* H3O⁺-assisted Si–O bond cleavage by HF in the low-k organosilicate cluster model Si(CH3)2(OH)-OH in aqueous solution, direct mechanism with no adduct intermediate, 3 additional explicit waters, preformed etchant complex at 1 mol/L: ωB97M-V/SMD//B3LYP-D4 (remark: this method missed its lab check) maximum Gibbs energy rise from the reactants or any minimum to a later transition state at 25 °C 56.8 kJ/mol, common logarithm of the transition-state theory (TST) rate per bond per second with 1 molar pre-associated etchant at 25 °C 2.8
* reaction of the silicon oxynitride model cluster Si(NHSiH3)(OSiH3)(OH)-OSiH3 with aqueous HF2⁻ to break the Si–O bond, 3 additional explicit water molecules, 1 M etchant, associative mechanism: PBE0-D3(BJ)/SMD//B3LYP-D4 (remark: this method missed its lab check) maximum Gibbs energy rise from the reactants or any minimum to a later transition state at 25 °C 50.0 kJ/mol, log10 of the reaction rate per bond in 1/s from the Eyring equation at 25 °C with 1 M etchant 4.0
* aqueous cleavage of the Si-As bond of SiH2(OH)-AsH2 (a cluster model of arsenic-doped silicon) by F⁻, 3 additional explicit water molecules, 1 M etchant, associative mechanism: ωB97M-V/C-PCM//B3LYP-D4 (remark: this method missed its lab check) maximum Gibbs energy rise from the reactants or any minimum to a later transition state at 25 °C 36.3 kJ/mol, log10 of the reaction rate per bond in 1/s from the Eyring equation at 25 °C with 1 M etchant 6.4
* reaction in water in which HO2⁻ retains its O–O bond while cleaving the Si–O bond of a Si(OH)F2-OSiH3 cluster used to model SiO2, 3 additional explicit water molecules, 1 M etchant, associative mechanism: PBE0-D3(BJ)/SMD//B3LYP-D4 (remark: this method missed its lab check) free energy of activation ΔG_act (25 °C, max. rise from reactants or any prior minimum, even off-path) 83.7 kJ/mol, log10 of the reaction rate per bond in 1/s from the Eyring equation at 25 °C with 1 M etchant -1.9
* reaction of H2SO4 with Ge(OH)3–OSiH3 (model compound for oxidized SiGe) that cleaves the Ge–O linkage in aqueous solution, 3 more waters included explicitly, 1 mol dm⁻³ etchant with its components already associated, proceeds associatively, not by the lowest path found: r2SCAN-D4/SMD//B3LYP-D4 (remark: this method missed its lab check; rough, as a constrained structure stands in for a saddle) maximum Gibbs energy rise from the reactants or any minimum to a later transition state at 25 °C 38.5 kJ/mol
* aqueous-phase rupture of the Si–O linkage by HF in hafnium silicate modeled as the cluster Si(OH)3-OHf(OH)3, 3 additional explicit water molecules, 1 M etchant, associative mechanism: ωB97M-V/C-PCM//B3LYP-D4 (remark: this method missed its lab check; the metal has fewer neighbors than in many solids, so may react far more easily than its film; the metal may hold too few waters; forms with a further bridge, which can be much lower, were left out) maximum Gibbs energy rise from the reactants or any minimum to a later transition state at 25 °C 55.6 kJ/mol, log10 of the reaction rate per bond in 1/s from the Eyring equation at 25 °C with 1 M etchant 3.1
* Si-Si cleavage reaction between F⁻(aq) and the Si(SiH3)(OH)2-SiH3 cluster model of silicon, 3 additional explicit water molecules, 1 M etchant, associative mechanism: r2SCAN-D4/SMD//B3LYP-D4 (remark: this method missed its lab check) maximum Gibbs energy rise from the reactants or any minimum to a later transition state at 25 °C 42.5 kJ/mol, log10 of the reaction rate per bond in 1/s from the Eyring equation at 25 °C with 1 M etchant 5.4
* aqueous-phase hydrolysis of the Si-N linkage by H3O⁺ in the Si(OH)3-NHSi(CH3)3 cluster representing SiCN, 3 additional explicit waters, etchant concentration 1 mol/L, associative mechanism, alternative to the lowest-energy path located: r2SCAN-D4/SMD//B3LYP-D4 (remark: this method missed its lab check; the vibrations don't confirm a saddle; ωB97M-V's Si-N barriers are far below those from measured etch rates) maximum Gibbs energy rise from the reactants or any minimum to a later transition state at 25 °C 32.9 kJ/mol
* OH⁻-induced splitting of In(OH)2(H2O)-SbH2 (InSb model cluster) at its In–Sb bond under aqueous conditions, 1 M etchant, +3 explicit H2O, hydrolytic cleavage: ωB97M-V/C-PCM//B3LYP-D4 (remark: this method missed its lab check; the metal has fewer neighbors than in many solids, so may react far more easily than its film; the metal may hold too few waters; ωB97M-V's barriers on metals are below measured ones) maximum Gibbs energy rise from the reactants or any minimum to a later transition state at 25 °C 119.8 kJ/mol, log10 of the reaction rate per bond in 1/s from the Eyring equation at 25 °C with 1 M etchant -8.2
* hydrolytic cleavage of the silicon–carbon bond in Si(OH)3-CH2SiH3 (a molecular model for SiC or SiCO) by liquid water, +2 explicit H2O, pure H2O, direct, no adduct: LC-ωPBE-D3(BJ)/SMD//B3LYP-D4 (remark: this method missed its lab check) maximum Gibbs energy rise from the reactants or any minimum to a later transition state at 25 °C 201.8 kJ/mol, log10 of the Eyring rate constant per bond (s⁻¹) in pure water at 25 °C -22.6
* H3O⁺-mediated hydrolysis of the Si–C bond of the SiC or SiCO model cluster Si(OH)3-C(SiH3)3 in water, microsolvated by 3 extra waters, 1 mol/L etchant, direct reaction without forming an adduct, not the most favorable path found: LC-ωPBE-D3(BJ)/SMD//B3LYP-D4 (remark: this method missed its lab check; probably too high, as the hydronium must stay beside the bond) maximum Gibbs energy rise from the reactants or any minimum to a later transition state at 25 °C 192.1 kJ/mol
* the aqueous cleavage of the Ti-O bond of TiF3-OTi(OH)3 (a cluster model of TiO2) by H3PO4, 3 further explicit waters, etchant at 1 mol/L, a path on which the metal first binds the new group: r2SCAN-D4/SMD//B3LYP-D4 (remark: this method missed its lab check; the metal has fewer neighbors than in many solids, so may react far more easily than its film; the metal may hold too few waters; ωB97M-V's barriers on metals are below measured ones; forms with a further bridge, which can be much lower, were left out) maximum Gibbs energy rise from the reactants or any minimum to a later transition state at 25 °C 41.8 kJ/mol, log10 of the reaction rate per bond in 1/s from the Eyring equation at 25 °C with 1 M etchant 5.5
* aqueous cleavage of the Si-H bond of Si(SiH3)3-H (a cluster model of silicon) by OH⁻ with N(CH3)4⁺, with 3 extra water molecules treated explicitly, 1 mol L⁻¹ preassembled etchant, via an associative pathway: ωB97M-V/SMD//B3LYP-D4 (remark: this method missed its lab check) maximum Gibbs energy rise from the reactants or any minimum to a later transition state at 25 °C 74.9 kJ/mol, common logarithm of the transition-state theory (TST) rate per bond per second with 1 molar pre-associated etchant at 25 °C -0.3
* the aqueous cleavage of the Y-O bond of Y(OH)2(H2O)-OSi(OH)3 (a cluster model of a silicate of Y) by H2O2 (keeping its O-O bond), 3 further explicit waters, etchant at 1 mol/L, an alternative to the lowest path found, a path on which the metal first binds the new group: PBE0-D3(BJ)/SMD//B3LYP-D4 (remark: this method missed its lab check; the metal has fewer neighbors than in many solids, so may react far more easily than its film; the metal may hold too few waters; ωB97M-V's barriers on metals are below measured ones; forms with a further bridge, which can be much lower, were left out) maximum Gibbs energy rise from the reactants or any minimum to a later transition state at 25 °C 48.3 kJ/mol
* the aqueous oxidation of the Ge-Si bond of GeH2(SiH3)-SiH3 (a cluster model of SiGe) by ClO⁻, 3 further explicit waters, etchant at 1 mol/L, an alternative to the lowest path found, multistep oxidation: PBE0-D3(BJ)/SMD//B3LYP-D4 (remark: this method missed its lab check; ωB97M-V's barriers for Ge and SiGe are far above those from measured etch rates) maximum Gibbs energy rise from the reactants or any minimum to a later transition state at 25 °C 53.3 kJ/mol
* aqueous cleavage of the Si-Cl bond of Si(OSiH3)(OH)2-Cl (a cluster model of SiO2 with leftover Cl) by water (helped by HF), microsolvated by 3 extra waters, 1 mol/L etchant, direct reaction without forming an adduct, not the most favorable path found: LC-ωPBE-D3(BJ)/SMD//B3LYP-D4 (remark: this method missed its lab check) maximum Gibbs energy rise from the reactants or any minimum to a later transition state at 25 °C 55.9 kJ/mol
* the aqueous cleavage of the Ge-O bond of Ge(OH)3-OGe(OH)3 (a cluster model of GeO2) by water (helped by NH3), 3 further explicit waters, etchant at 1 mol/L, associative path: ωB97M-V/C-PCM//B3LYP-D4 (remark: this method missed its lab check) maximum Gibbs energy rise from the reactants or any minimum to a later transition state at 25 °C 35.1 kJ/mol, log10 of the reaction rate per bond in 1/s from the Eyring equation at 25 °C with 1 M etchant 6.6
* OH⁻-induced splitting of SiF3-OSiH3 (SiO2 model cluster) at its Si–O bond under aqueous conditions, 3 additional explicit water molecules, 1 M etchant, associative mechanism: ωB97M-V/SMD//B3LYP-D4 (remark: this method missed its lab check) maximum Gibbs energy rise from the reactants or any minimum to a later transition state at 25 °C 66.0 kJ/mol, log10 of the reaction rate per bond in 1/s from the Eyring equation at 25 °C with 1 M etchant 1.2
* the aqueous cleavage of the Si-O bond of Si(OH)3-OH by H2F3⁻, 3 further explicit waters, etchant at 1 mol/L, associative path: ωB97M-V/C-PCM//B3LYP-D4 (remark: this method missed its lab check) maximum Gibbs energy rise from the reactants or any minimum to a later transition state at 25 °C 51.9 kJ/mol, log10 of the reaction rate per bond in 1/s from the Eyring equation at 25 °C with 1 M etchant 3.7
* H2PO4⁻-mediated Si–N bond breaking in the Si(NH2)2F-NHSiH3 cluster model of silicon nitride in water, 3 additional explicit water molecules, 1 M etchant, associative mechanism: LC-ωPBE-D3(BJ)/SMD//B3LYP-D4 (remark: this method missed its lab check; probably overstates the barrier, as another protonated group would leave first; rough, as its top isn't a saddle; ωB97M-V's Si-N barriers are far below those from measured etch rates) maximum Gibbs energy rise from the reactants or any minimum to a later transition state at 25 °C 55.4 kJ/mol, log10 of the reaction rate per bond in 1/s from the Eyring equation at 25 °C with 1 M etchant 3.1
* aqueous cleavage of the Ge-O bond of Ge(OH)3-OSiH3 (a cluster model of SiGe's oxide) by NH2OH (by its O), 3 additional explicit water molecules, 1 M etchant, associative mechanism: ωB97M-V/C-PCM//B3LYP-D4 (remark: this method missed its lab check) maximum Gibbs energy rise from the reactants or any minimum to a later transition state at 25 °C 67.2 kJ/mol, log10 of the reaction rate per bond in 1/s from the Eyring equation at 25 °C with 1 M etchant 1.0
* hydrolysis of the Si-H bond of SiH2(GeH3)-H (SiGe cluster model) in water, +3 explicit H2O, pure H2O, direct, no adduct: ωB97M-V/C-PCM//B3LYP-D4 (remark: this method missed its lab check) maximum Gibbs energy rise from the reactants or any minimum to a later transition state at 25 °C 138.1 kJ/mol, log10 of the Eyring rate constant per bond (s⁻¹) in pure water at 25 °C -11.4
* the aqueous cleavage of the Si-C bond of SiF3-CH3 (a cluster model of a low-k organosilicate) by water, 2 further explicit waters, in pure water, associative path: r2SCAN-D4/SMD//B3LYP-D4 (remark: this method missed its lab check) maximum Gibbs energy rise from the reactants or any minimum to a later transition state at 25 °C 134.9 kJ/mol, log10 of the Eyring rate constant per bond (s⁻¹) in pure water at 25 °C -10.8
* oxidation of Si(GeH3)2F–GeH3 (SiGe model cluster) at the Si–Ge bond by CH3COOOH(aq), 3 additional explicit water molecules, 1 M etchant, stepwise oxidation: r2SCAN-D4/SMD//B3LYP-D4 (remark: this method missed its lab check; ωB97M-V's barriers for Ge and SiGe are far above those from measured etch rates) maximum Gibbs energy rise from the reactants or any minimum to a later transition state at 25 °C 40.2 kJ/mol, log10 of the reaction rate per bond in 1/s from the Eyring equation at 25 °C with 1 M etchant 5.7
* Si-N bond scission by aqueous HF in Si(NHSiH3)(OH)2-NHSiH3 (a model cluster for Si3N4), 3 additional explicit waters, etchant concentration 1 mol/L, associative mechanism, alternative to the lowest-energy path located: LC-ωPBE-D3(BJ)/SMD//B3LYP-D4 (remark: this method missed its lab check; ωB97M-V's Si-N barriers are far below those from measured etch rates) maximum Gibbs energy rise from the reactants or any minimum to a later transition state at 25 °C 61.2 kJ/mol
* hydrolytic cleavage of the silicon–tin bond of the SiGeSn model compound Si(OH)3-SnH3 by H2O in an aqueous medium, alt. to lowest path found, associative mechanism, pure H₂O, 3 additional explicit H₂O: LC-ωPBE-D3(BJ)/SMD//B3LYP-D4 (remark: this method missed its lab check) maximum Gibbs energy rise from the reactants or any minimum to a later transition state at 25 °C 67.0 kJ/mol
* wet-chemical oxidation by aqueous HO2⁻ of the Si-Si bond of SiH(OH)-Si on a Si(100)-like edge of a 10-atom Si cage cluster passivated with H, 3 additional explicit water molecules, 1 M etchant, stepwise oxidation: LC-ωPBE-D3(BJ)/SMD//B3LYP-D4 (remark: this method missed its lab check) maximum Gibbs energy rise from the reactants or any minimum to a later transition state at 25 °C 47.8 kJ/mol, log10 of the reaction rate per bond in 1/s from the Eyring equation at 25 °C with 1 M etchant 4.4
* the aqueous cleavage of the Ge-H bond of GeH(GeH3)2-H (a cluster model of germanium) by HF2⁻, 6 further explicit waters, etchant at 1 mol/L, direct path with no adduct: LC-ωPBE-D3(BJ)/SMD//B3LYP-D4 (remark: this method missed its lab check; ωB97M-V's barriers for Ge and SiGe are far above those from measured etch rates) maximum Gibbs energy rise from the reactants or any minimum to a later transition state at 25 °C 136.5 kJ/mol, log10 of the reaction rate per bond in 1/s from the Eyring equation at 25 °C with 1 M etchant -11.1
* the aqueous cleavage of the Si-O bond of Si(CH3)2(OH)-OSi(OH)3 (a cluster model of a low-k organosilicate) by water, 3 further explicit waters, in pure water, associative path: ωB97M-V/SMD//B3LYP-D4 (remark: this method missed its lab check) maximum Gibbs energy rise from the reactants or any minimum to a later transition state at 25 °C 129.5 kJ/mol, log10 of the Eyring rate constant per bond (s⁻¹) in pure water at 25 °C -9.9
* aqueous cleavage of the Si-C bond of Si(OH)3-CH2Cl (a cluster model of a low-k film, as made or after a plasma) by water, associative mechanism, in pure water, 3 extra water molecules treated explicitly: ωB97M-V/C-PCM//B3LYP-D4 (remark: this method missed its lab check) maximum Gibbs energy rise from the reactants or any minimum to a later transition state at 25 °C 173.4 kJ/mol, log10 of the Eyring rate constant per bond (s⁻¹) in pure water at 25 °C -17.6
* the aqueous cleavage of the Ge-Si bond of Ge(SiH3)(OH)2-SiH3 (a cluster model of SiGe) by H3PO4, 3 further explicit waters, etchant at 1 mol/L, direct path with no adduct: ωB97M-V/SMD//B3LYP-D4 (remark: this method missed its lab check; ωB97M-V's barriers for Ge and SiGe are far above those from measured etch rates) maximum Gibbs energy rise from the reactants or any minimum to a later transition state at 25 °C 158.8 kJ/mol, log10 of the reaction rate per bond in 1/s from the Eyring equation at 25 °C with 1 M etchant -15.0, decimal logarithm of the second-order Eyring rate coefficient per bond in dm³ mol⁻¹ s⁻¹ at 25 °C and infinite dilution -15.0
* the aqueous cleavage of the Si-O bond of Si(OH)3-OSi(OH)F2 (a cluster model of SiO2) by HF with H3O⁺, 3 further explicit waters, etchant at 1 mol/L, its parts already together, an alternative to the lowest path found, associative path: LC-ωPBE-D3(BJ)/SMD//B3LYP-D4 (remark: this method missed its lab check) maximum Gibbs energy rise from the reactants or any minimum to a later transition state at 25 °C 64.8 kJ/mol